Calculated properties

DD-PBE0 on HSE06 geometries predicts that Be on Si's site next to Ge on Si's site in 4H-SiC [P63mc] (4H polytype, charge -1, spin 1/2, on the hexagonal site of Si and the hexagonal site of Si, about C1 symmetry, nucleus: Si with 4 C at 1.85 to 1.90 Å, 1.85 Å from the atom with the most spin, mean of 2 alike) has a N↑ − N↓ in the atom's Voronoi cell of 0.005 electrons.
HSE06 predicts that a Te–vacancy defect pair (Te_As–Va_Ga) in zincblende GaAs [F4̄3m] (charge 0, spin 1, about C3v symmetry, nucleus: As with 3 Ga at 2.44 to 2.46 Å, with the most spin, mean of 3 alike) (remark: the ground state is unsure; probably depends on the cell's size) has a N↑ − N↓ in the atom's Voronoi cell of 0.366 electrons, a local s-channel spin population (PAW-sphere projection) of 0.019 electrons and a p-projected spin magnetization within the atom's PAW sphere of 0.185 electrons.
PBEsol on HSE06 geometries predicts that C on Al's site next to Y on Al's site in alpha-Al2O3 [R-3c] (charge 0, spin 1/2, about C1 symmetry, nucleus: Y with 7 O at 1.98 to 2.98 Å, part of the defect, 3.19 Å from the atom with the most spin) has a N↑ − N↓ in the atom's Voronoi cell of 0.009 electrons.
PBEsol on HSE06 geometries predicts that Ti-site Ag (Ag_Ti) in tetragonal SrTiO₃ [I4/mcm] (charge -1, spin 1, about C1 symmetry, nucleus: Ti with 6 O at 1.84 to 2.06 Å, 3.9 Å from the atom with the most spin, mean of 3 alike) (remark: some of the distortion may be the host's own) has a N↑ − N↓ in the atom's Voronoi cell of 0.024 electrons.
r²SCAN on HSE06 geometries predicts that an Al–Ti defect pair (Al_Zr–Ti_Hf) in HfZrO₄ [Pc] (polar orthorhombic phase, Hf and Zr in alternate (001) planes, charge -2, spin 1/2, about C1 symmetry, nucleus: Ti with 6 O at 2.02 to 2.20 Å, part of the defect and with the most spin) has a N↑ − N↓ in the atom's Voronoi cell of 0.867 electrons.
PBEsol on HSE06 geometries predicts that Al on Hf's site next to Si on Hf's site in HfO2 [Pca21] (charge 0, spin 1/2, about C1 symmetry, nucleus: Si with 4 O at 1.64 to 1.67 Å, part of the defect, 2.82 Å from the atom with the most spin) (remark: a lower, rearranged state exists; the electron may be partly the host's own) has a N↑ − N↓ in the atom's Voronoi cell of -0.002 electrons.
PBEsol on HSE06 geometries gives a Te–vacancy defect pair (Te_P–Va_P) in zincblende GaP (charge +1, spin 1/2, about C1 symmetry, nucleus: P with 4 Ga at 2.35 to 2.38 Å, 2.38 Å from the atom with the most spin) (remark: this charge is never the stable one) a N↑ − N↓ in the atom's Voronoi cell of 0.049 electrons.
r²SCAN on HSE06 geometries predicts that Ga-site Rh (Rh_Ga) in β-Ga₂O₃ [C2/m] (charge +1, spin 1/2, on the Ga site with 6 O at a mean 2.00 Å, about Cs symmetry, nucleus: Ga with 4 O at 1.82 to 1.88 Å, 3.36 Å from the atom with the most spin, mean of 2 alike) has a N↑ − N↓ in the atom's Voronoi cell of -0.001 electrons.
PBEsol on HSE06 geometries predicts that B on Al's site next to a vacancy of Al in wurtzite AlN [P63mc] (charge -1, spin 1, about C1 symmetry, nucleus: Al with 4 N at 1.87 to 1.95 Å, 1.95 Å from the atom with the most spin) has a N↑ − N↓ in the atom's Voronoi cell of 0.004 electrons.
PBEsol on HSE06 geometries predicts that a Hf–vacancy defect pair (Hf_Si–Va_N) in beta-Si₃N₄ (charge 0, spin 1/2, on the N site with 3 Si at a mean 1.73 Å, about Cs symmetry, nucleus: Si with 3 N at 1.75 Å, 2.76 Å from the atom with the most spin) has a N↑ − N↓ in the atom's Voronoi cell of 0.191 electrons.
r²SCAN on HSE06 geometries gives N on O's site next to N on O's site in cubic Y2O3 [Ia-3] (charge +2, spin 1, about C2 symmetry, nucleus: O with 4 Y at 2.22 to 2.35 Å, 3.03 Å from the atom with the most spin, mean of 2 alike) a N↑ − N↓ in the atom's Voronoi cell of -0.002 electrons.
DD-PBE0 on HSE06 geometries predicts that P on Si's site next to Ti on Hf's site in HfSiO4 [I41/amd] (charge -3, spin 1, about C1 symmetry, nucleus: Hf with 8 O at 2.11 to 2.35 Å, 3.55 Å from the atom with the most spin) has a N↑ − N↓ in the atom's Voronoi cell of 0.004 electrons.